Calculated properties

ordered Ga₀.₇₅Al₀.₂₅As (space group P4̄m2, #115), selenium incorporated on the arsenic sublattice (SeAs) (next to 2 Al and 2 Ga), 1 of 16 replaced; r²SCAN; unit cell dimension a: 4.035 Å; c: 11.32 Å; average distance from the dopant site to its 4 nearest neighbors: 2.560 Å; relative change in volume per atom: 1.087 %
La2ScAlO6 (space group R-3); r²SCAN (remark: doubtful); hole conductivity effective mass (directional harmonic mean): 1.065 m₀
Mg₈Ni₅PdCu₂ (space group P2/m, #10); HSE06 (remark: doubtful: it includes the strain energy of another functional's geometry); Mg₄Pd₃Cu–Mg₄Ni₃Cu mixing energy (R3̄m endmembers as reference): 4.832 meV per atom
CsNaHgS₂ (space group C2/m, #12), neutral vacancy on the sodium sublattice (VNa), 30 atoms/cell; r²SCAN; mean outward NN displacement Δr around the defect: 0.153 Å; maximum change in position of a host atom: 0.251 Å
AgBiTe₂ (space group R3̄m, #166), phosphorus incorporated on the tellurium sublattice (PTe), 1 of 14 replaced; PBEsol; DOS within ~0.4 eV of E_F: 0.312 states/eV per atom
Mn₂Ga₂Si, film, in (0001) orientation,, film thickness ~10 Å, plane indexed on the ordered lattice; HSEsol; net magnetization: 1.22 μB/atom
ordered In₀.₂Ga₀.₆Al₀.₂P(010) surface (space group Cm, #8), d_slab = 7.8 Å; HSE06; ionization potential: 5.91 eV
Sr₂YS₃ (space group P3̄m1, #164), neutral xenon interstitial (Xeᵢ), 24-atom supercell, elemental reference states; LDA (remark: doubtful: it includes the strain energy of another functional's geometry); E_f: 6.07 eV
Co₄Pt₅Ni₄ (space group I4/m, #87); EAM (force field); C44: 84.06 GPa; Poisson's ratio ν_H in the Hill approximation: 0.375; longitudinal sound velocity v_l (polycrystalline): 4.278 km s⁻¹; polycrystalline transverse sound velocity: 1.913 km s⁻¹; Debye temperature from elastic constants: 278.3 K
WC-type ZrTe, lead incorporated on the zirconium sublattice (PbZr), 1 of 18 replaced; rev-vdW-DF2; DOS within ~0.4 eV of E_F: 0.382 states/eV per atom
La₆PS₅(010) surface (space group C2/m, #12), d_slab = 6.2 Å; r²SCAN (remark: doubtful); DOS within ~0.2 eV of E_F: 0.400 states/eV per atom
Sc₂Pd₂Pt₂Zn₃ (space group Cm, #8); LDA; reflectivity at 589 nm: 56.15 %; 589 nm refractive index: 2.338; extinction coefficient at 589 nm: 3.191; 193 nm refractive index: 1.220; extinction coefficient at 193 nm: 2.171
Ti₂NbRh₃(110) surface (space group P4/mmm, #123), d_slab = 6.2 Å; r²SCAN; WF: 4.27 eV
BaSr₃Pd₂Au (space group R3m, #160); PET-OMAD-S (machine-learned potential); formation energy per atom: -0.48 eV/atom
BeHgS₂(100) surface (space group Pna2₁, #33), d_slab = 9.6 Å; HSE06; surface formation energy: 0.31 J/m^2
TiAl3-type VPd₃, gold incorporated on the palladium sublattice (Au(Pd)) (site 1 of 2), 1 of 24 replaced; r²SCAN (remark: doubtful: it includes the strain energy of another functional's geometry); substitution energy E_sub: 0.05 eV